First-principles data

- missing As atom near the interface of Al2O3 on In0.5Ga0.5As(001) terminated by cations, 4.9 Å into the In0.5Ga0.5As from interface 1, the upper cation-terminated (001) face of In0.5Ga0.5As against Al2O3, at a site bonded to 2 Ga + 2 In, Fermi level at the VBM of In0.5Ga0.5As, against grey As: HISS (remark: one site in one model; not converged with the cell's size; not checked against measurements) formation energy (q = +3) 2.48 eV, formation energy (q = +2) 2.68 eV
- amorphous In-Ga-Zn oxide (In:Ga:Zn = 2:1:3), O atom (bonded to 1 In and 3 Zn; to 4 Zn without the defect; 3.04 Å from the defect) at an O vacancy holding two H (charge 0; as two H on metals; the missing O was bonded to 1 Ga and 3 Zn; nearest metals Zn at 1.9 Å, Zn at 2.0 Å, Zn at 2.5 Å, Ga at 3.2 Å and Zn at 3.3 Å): r²SCAN (remark: such values missed their lab check; a learned potential made the glass) ¹⁷O quadrupolar coupling constant C_Q -2.56 MHz, asymmetry parameter of the nuclear quadrupole interaction 0.26
- TaF5 on the Al-terminated (110) surface of Al3Ta precovered with 17.2 H/nm², supercell area of 1.4 nm²: RPBE//rev-vdW-DF2 (remark: the same calculation in rev-vdW-DF2 missed its lab check on clean surfaces; the surface itself rearranges; the search may have missed a lower arrangement of the layer; may include a further rebuilding of the surface) ΔE_ads (negative for stable adsorption) -0.62 eV
- amorphous In-Ga-Zn oxide (In:Ga:Zn = 1:3:2), Zn atom (with a share of the trapped electrons; neighbours O at 1.96, 2.02 and 2.10 Å; nearest metal Zn at 2.48 Å; 1.66 Å from the defect) at an O vacancy with one H 2.6 Å away (charge -1; as H on metal; the missing O was bonded to 1 Ga and 3 Zn; the metals nearest to the vacant site are Ga at 1.5 Å, Zn at 1.7 Å, Zn at 1.8 Å, Zn at 3.0 Å and Ga at 3.3 Å): LAK ΔSCF on r2SCAN geometries (remark: not checked against measurements; a learned potential made the glass; metals trap two of the electrons, and in HSE06 such forms are almost never as stable as charge +1; without the cell's charged background, about 0.2 eV higher per unit of positive charge) Zn 2p binding energy relative to the average for zinc in the defect-free film -0.02 eV
- m-hafnium(IV) oxide, lanthanum replacing hafnium complexed with tin replacing hafnium, ground-state structure at each charge state q: r²SCAN (remark: not checked against measurements) defect relaxation volume in charge state -1 at E_F = E_VBM 16.5 Å³, ΔV_rel (q = -1, E_F = E_C) 15.7 Å³, ∂E^f/∂ε_biax, (001) plane, tensile ε > 0, q = -1, E_F = VBM -250 meV/%, formation energy strain slope, uniaxial tension ∥ [100], q = -1, E_F − E_VBM = 0 -133 meV/%
- diffusion of the pair of substitutional Mg and a vacancy on Si sites along the (112)[1-10] symmetric tilt grain boundary in C11b MoSi2: GGA-PBEsol (remark: not checked against measurements) barrier height for diffusive migration along [1-10] 2.22 eV, barrier height for diffusive migration along [11-1] 3.37 eV, migration barrier along the easiest direction, referenced to bulk 1.39 eV, migration barrier in the easiest direction minus the bulk's, plus the segregation energy -1.05 eV
- six-coordinate site of α-AlF3(01-12), reaction Al* + 3 F* + Zn(C2H5)2(g) → Al vacancy + AlF2(C2H5)(g) + ZnF(C2H5)(g) at a top Al atom (originally bonded to 6 F), 1.92 nm² supercell: r2SCAN+rVV10 (remark: this method missed its lab check on which materials etch) overall energy of reaction per atom etched 6.31 eV
- hydroxylated α-cristobalite SiO2(101) (single silanols, 4.9 OH/nm²), band of the antisymmetric Si-O stretch of O bonded to two Si (one mode per cell) at the reacting site after the step O-H* + SiMe3(NMe2) → O-SiMe3* + HNMe2, 1.6 nm² surface cell: HSE06-D3(BJ) (remark: not checked against measurements; the product may have lower forms) integrated IR absorption intensity per cell, polarised along the surface normal 340 km/mol
- non-crystalline In–Ga–Zn oxide with [In]:[Ga]:[Zn] = 2:1:2, Zn atom (bonded to 5 O; 1.92 Å from the defect) at an O vacancy (charge +2; the missing O was bonded to 2 In, 1 Ga and 1 Zn; nearest metals Ga at 1.6 Å, Zn at 1.9 Å, In at 2.5 Å, In at 2.7 Å and In at 3.3 Å): r²SCAN (remark: such values missed their lab check; a learned potential made the glass; includes a lasting rearrangement of the glass) C_Q (e²qQ/h) of ⁶⁷Zn -6.3 MHz, asymmetry parameter of the nuclear quadrupole interaction 0.75
- Mo3Al in Pm-3n, randomly placed interstitial O atoms, 3.1 per 100 lattice sites, atoms at rest, averaged over directions: PBEsol + Kubo-Greenwood (remark: not checked against measurements) ρ_res 68.6 uOhm cm, concentration-normalised residual resistivity of the defects 22 μΩ cm per % of sites
- (001)-oriented ferroelectric PbZr0.5Ti0.5O3 film (P4mm) sandwiched between short-circuited rhodium-terminated RhAl(001) electrodes, 16 cation planes thick, ending in (Zr,Ti)O2 below and PbO above, ordered alloy, CsCl-type RhAl strained to fit the film, abrupt single-domain model, polarized away from the top interface: r2SCAN+rVV10 (remark: not checked against measurements) avg. out-of-plane polar cation–anion offset (bulk) 0.42 angstrom
- the gas-phase abstraction RuH2(PF3)4 + H → RuH(PF3)4 + H2: PBE0-D3(BJ)//ωB97X-D3(BJ) (remark: the same calculation in ωB97M-V missed its lab check on activation energies) activation enthalpy at 298 K relative to the separated reactants on the doublet surface -4.9 kJ mol⁻¹
- SiH4 adsorbed on (111)-oriented, Ni/Si-terminated NiSi after prior adsorption of 8.6 CO per nm², supercell area of 1.16 nm²: rev-vdW-DF2 (remark: this method missed its lab check on clean surfaces; the surface itself rearranges) ΔE_ads (negative for stable adsorption) -0.27 eV, adsorption energy difference from the bare surface (positive if weaker) 0.00 eV
- BN in F-43m, S on N's site next to a vacancy of N, charge +1, spin 1/2, about Cs symmetry, nucleus: N with 4 B at 1.54 to 1.56 Å, 3.15 Å from the atom with the most spin, mean of 2 alike: HSE (remark: a lower, rearranged state exists) a_iso(¹⁴N) 9.90 MHz, ¹⁴N anisotropic hyperfine constant b (A∥ = a + 2b) 1.20 MHz, ¹⁴N quadrupole coupling constant e²qQ/h -0.22 MHz, nuclear quadrupole coupling asymmetry η 0.55, N↑ − N↓ in the atom's Voronoi cell 0.020 electrons, s-orbital spin population in the atom's PAW sphere 0.003 electrons
- hydroxylated wurtzite ZnO(0001) (5.6 bridging OH/nm²), surface O atom (bonded to Zn, and to Sn of the adsorbate; 0.6 Å above the adsorbate-free surface's top heavy atom) beside the adsorbed product of the step O-SnCl3* + H2O → O-SnCl2(OH)* + HCl (earlier: SnCl4 binds at O-H and loses Cl as HCl), adsorbate coverage of 0.92 per nm²: r2SCAN ΔSCF on r2SCAN+rVV10 geometries (remark: its lab check passed, but had no case like this; the slab has an unscreened polarization field; the slab's own field lowers the top's lines by roughly 0.2 eV against the substrate's; the product may have lower forms) binding energy E_b of the oxygen 1s level with respect to the vacuum level of the surface without adsorbates (calibrated to one measured line) 532.51 eV, XPS chemical shift of O 1s from the substrate component -0.77 eV, O 1s BE shift from the substrate line (initial-state part only) -0.85 eV
- an O vacancy with added 2 H near the interface of amorphous Al2O3 on amorphous SiO2, 0.5 Å into the amorphous SiO2 from interface 1: TASK (remark: one site in one model; a metastable level in HSE06; the passivant doesn't stay bonded at the defect; a nearby site is lower; a lower state of another sort isn't counted; includes a wider rearrangement of the stack; the same calculation in HSE06 missed its lab check) ε(+2/+1) − E_VBM, a-Al2O3 3.91 eV
- the gas-phase reaction RuCp2 + Si(NH2)4 → Ru(NH2)Cp + Si(NH2)3(cyclo[CHCHCHCHCH]), second reactant: a molecular model of an amino group; surface modeled: silicon nitride: transition-state theory with Eckart tunneling on ωB97M-V//ωB97X-D3(BJ) (remark: not checked against measurements; in ωB97M-V at 300 °C it's limited by the products' separation, so only an upper bound; a second search found a slower path, over a saddle) log10(k_∞/cm³ molecule⁻¹ s⁻¹) at 200 °C -44.1, log10(k_∞/cm³ molecule⁻¹ s⁻¹) at 300 °C -37.6, log10(k_∞/cm³ molecule⁻¹ s⁻¹) at 400 °C -33.8
- gaseous PMe3, name: trimethylphosphine: binary-encounter-Bethe (BEB) theory on G0W0 levels//ωB97X-D3(BJ) (remark: not checked against measurements) k_iz (Maxwellian, T_e = 2 eV) 4.8e-16 m³/s, k_iz (Maxwellian, T_e = 3 eV) 3.4e-15 m³/s, k_iz (Maxwellian, T_e = 5 eV) 2.1e-14 m³/s, k_iz (Maxwellian, T_e = 10 eV) 1e-13 m³/s
- amorphous silicon oxycarbide with 9% C and no H (modelled as Si42C10O64), reaction Si-C + CH3OH → Si-OCH3 + H-C of one molecule with one Si-C bond, at one 2.05 Å bond picked for a low transition state, with the attacked Si bonded to 2 O and 2 C, and the leaving C to 4 Si at angles of 100°, 101° and 113° to the bond: r2SCAN+rVV10 (remark: not checked against measurements; the glass is a bond-switching model) energy of the pre-reaction complex relative to the gas-phase molecule and the bare glass -0.55 eV
- Mo(CH2CHCHCH2)3 adsorbed on Mo(110) precovered with 9.1 O per nm², 1.75 nm² cell: rev-vdW-DF2 (remark: this method missed its lab check on clean surfaces; an adsorbed state may be short-lived) adsorption energy difference from the bare surface (positive if weaker) 4.04 eV
- bare α-Al2O3(0001), B atom (in BCl2; bonded to 2 Cl, and to O of the surface) of the adsorbed product of the step BCl3 → BCl2* + Cl*, coverage 0.73 per nm²: PBEsol ΔSCF on r2SCAN+rVV10 geometries (remark: its lab check passed, but had no case like this; the product may have lower forms; less sure, as electrons probably drifted into a level that the hole pulls down) binding energy E_b of the boron 1s level with respect to the vacuum level of the surface without adsorbates (calibrated to one measured line) 199.55 eV
- hydrolysis of the Si–N bond in the silicon nitride cluster model Si(OH)3-NHSiH3 by water in aqueous solution, 1 M etchant, no further explicit water, direct path not via an adduct: ωB97M-V/C-PCM//B3LYP-D4 (remark: this method missed its lab check) free energy of the pre-reaction complex with respect to the isolated reactants at 25 °C 7.5 kJ mol⁻¹, free-energy barrier from the separated reactants for Si–O bond formation and Si–N bond cleavage at 25 °C 139.7 kJ mol⁻¹, ΔG_PC relative to isolated reactants (T = 25 °C) -21.5 kJ mol⁻¹
- P21/c Hf0.75Zr0.25O2 with 6.25% of the cations replaced by Ti, fully relaxed, single Hf23Zr7Ti2O64 SQS: r2SCAN+rVV10 (remark: not checked against measurements) one third of the trace of the optical dielectric tensor 4.78
- indium gallium zinc oxide (InGaZnO4) in P2/m, #10, nitrogen at an interstitial site, Ga and Zn ordered in rows, charge 0, spin 1/2, about Cs symmetry, nucleus: O with 2 Ga at 1.94 to 2.00 Å and 2 Zn at 1.96 Å, 2.59 Å from the atom with the most spin: HSE smallest-magnitude principal value of the ¹⁷O hyperfine tensor 1.25 MHz, ¹⁷O principal hyperfine coupling constant (middle by magnitude) 4.13 MHz, ¹⁷O HFC principal value A_ii (greatest in magnitude) 5.10 MHz, core-polarization contribution to the ¹⁷O isotropic hyperfine coupling constant 0.36 MHz